First-principles data

Task: estimate the HSE result for monoclinic PbTi2O6 [C2/m].
Answer: net magnetization 0.00 Bohr magnetons per atom

Task: estimate the r²SCAN result for trigonal HfIn4C4 [P-3m1].
Answer: net magnetization 0.00 Bohr magnetons per atom

Q: What does r²SCAN give for CdZnGe2As4 [I-4]?
A: The net magnetization is 0.00 Bohr magnetons per atom.

Task: estimate the r2SCAN+rVV10 result for trigonal CaSb4Te7 [P-3m1].
Answer: net magnetization 0.00 Bohr magnetons per atom